Computed values

According to r²SCAN, the monoclinic LaCoAl (010) surface in No. 12 (slab thickness = 8.9 Å) has a theoretical Eg of 0.00 eV.
At the optB88-vdW level, the (100) surface of LaIrSn3 in I4mm (7.1 Å film) (remark: doubtful: it includes the strain energy of another functional's geometry) shows a surface formation energy of 0.75 J/m2.
According to DFT-LDA, the tetragonal Ti₆C₂N (101) surface in No. 136 (slab thickness = 8.7 Å) (remark: doubtful: it includes the strain energy of another functional's geometry) has a surface formation energy of 3.20 J/m2.
According to r²SCAN, the (100) surface of Ni2AgSn in Ama2 (8.8 Å film) has a mean NN distance of 2.561 angstrom, a film thickness t from the outermost nuclear positions of 7.289 angstrom and a shortest interatomic contact of 2.447 angstrom.